Calculated properties

the aqueous cleavage of the Si-O bond of Si(OH)3-OSO2OH (a cluster model of SiO2 in sulfuric acid) by water, 3 further explicit waters, in pure water, an alternative to the lowest path found, associative path / PBE0-D3(BJ)/SMD//B3LYP-D4 (remark: this method missed its lab check) / Gibbs free energy barrier at 25 °C (largest rise from the reactants or any preceding minimum) 49.1 kJ mol⁻¹
aqueous-phase Ge–H bond breaking by the HF$_{2}$⁻ ion in GeH$_{2}$(GeH$_{3}$)-H (a molecular model of germanium), 3 further explicit waters, etchant at 1 mol/L, direct path with no adduct / r2SCAN-D4/SMD//B3LYP-D4 (remark: this method missed its lab check; ωB97M-V's barriers for Ge and SiGe are far above those from measured etch rates) / Gibbs free energy barrier at 25 °C (largest rise from the reactants or any preceding minimum) 119.8 kJ mol⁻¹ / log₁₀(k$_{TST}$/s⁻¹) per bond (25 °C, [etchant] = 1 M) -8.2
H$_{3}$PO$_{4}$-assisted hydrolysis of the Si–N bond of Si(OH)-NH at a corner of the Si$_{4}$(NH)$_{6}$ cage (silicon nitride cluster model, other corners H-terminated) in aqueous solution, 3 further explicit waters, etchant at 1 mol/L, a second alternative to the lowest path found, associative path / LC-ωPBE-D3(BJ)/SMD//B3LYP-D4 (remark: this method missed its lab check; the vibrations don't confirm a saddle; ωB97M-V's Si-N barriers are far below those from measured etch rates) / Gibbs free energy barrier at 25 °C (largest rise from the reactants or any preceding minimum) 65.4 kJ mol⁻¹
Si nitride Si-N bond cleavage by OH⁻ (Si(OH)$_{3}$-NHSiH$_{3}$ cluster, aqueous phase), 3 further explicit waters, etchant at 1 mol/L, an alternative to the lowest path found, associative path / ωB97M-V/C-PCM//B3LYP-D4 (remark: this method missed its lab check; ωB97M-V's Si-N barriers are far below those from measured etch rates) / Gibbs free energy barrier at 25 °C (largest rise from the reactants or any preceding minimum) 63.5 kJ mol⁻¹
the aqueous cleavage of the Ta-N bond of TaO(OH)2-NHTaO(OH)2 (a cluster model of the oxidised surface of a nitride of Ta) by acid hydrolysis with H3O⁺, 3 further explicit waters, etchant at 1 mol/L, hydrolysis / ωB97M-V/SMD//B3LYP-D4 (remark: this method missed its lab check; the metal has fewer neighbors than in many solids, so may react far more easily than its film; the metal may hold too few waters; ωB97M-V's barriers on metals are below measured ones; forms with a further bridge, which can be much lower, were left out) / Gibbs free energy barrier at 25 °C (largest rise from the reactants or any preceding minimum) 42.0 kJ mol⁻¹ / log₁₀(k$_{TST}$/s⁻¹) per bond (25 °C, [etchant] = 1 M) 5.4
aqueous cleavage of the Si-Si bond of Si(OH)-Si at a corner of a ten-atom cage cut from silicon and capped with H, as on a (111) face (a cluster model of silicon) by water, 3 further explicit waters, in pure water, an alternative to the lowest path found, direct path with no adduct / r2SCAN-D4/SMD//B3LYP-D4 (remark: this method missed its lab check) / Gibbs free energy barrier at 25 °C (largest rise from the reactants or any preceding minimum) 92.6 kJ mol⁻¹
hydrolytic Si–N scission by liquid H2O in a Si(OH)$_{3}$-NH$_{2}$ cluster representing silicon nitride, 3 further explicit waters, in pure water, associative path / PBE0-D3(BJ)/SMD//B3LYP-D4 (remark: this method missed its lab check; ωB97M-V's Si-N barriers are far below those from measured etch rates) / Gibbs free energy barrier at 25 °C (largest rise from the reactants or any preceding minimum) 47.2 kJ mol⁻¹ / log10 k (Eyring, per bond, k in s⁻¹, 25 °C, pure water) 4.5
bond-breaking attack of HF with H$_{3}$O⁺ on the Si–Si bond of the Si model cluster Si(SiH$_{3}$)F$_{2}$-SiH$_{3}$ in water, 3 further explicit waters, etchant at 1 mol/L, its parts already together, an alternative to the lowest path found, direct path with no adduct / ωB97M-V/C-PCM//B3LYP-D4 (remark: this method missed its lab check) / Gibbs free energy barrier at 25 °C (largest rise from the reactants or any preceding minimum) 139.1 kJ mol⁻¹